wurtzite GaN (#186), interstitial F paired with interstitial F, charge -1, spin 1/2, about Cs symmetry, nucleus: Ga with 4 N at 1.90 to 1.97 Å, 1.9 Å from the atom with the most spin, mean of 2 alike
functional: HSE06
remark: the isotropic part lacks core polarization
⁶⁹Ga isotropic hyperfine coupling: -90.1 MHz
⁶⁹Ga anisotropic hyperfine parameter b (A∥ = a + 2b): -1.86 MHz

β-Ga$_{2}$O$_{3}$ (#12), Mn-on-Ga substitution, charge 0, spin 2, on the Ga site with 6 O at a mean 2.00 Å, about C1 symmetry, nucleus: Ga with 4 O at 1.81 to 1.87 Å, 3.35 Å from the atom with the most spin
functional: DD-PBE0 on HSE06 geometries
remark: the isotropic part lacks core polarization
⁶⁹Ga isotropic hyperfine coupling: 6.80 MHz
⁶⁹Ga anisotropic hyperfine parameter b (A∥ = a + 2b): 0.56 MHz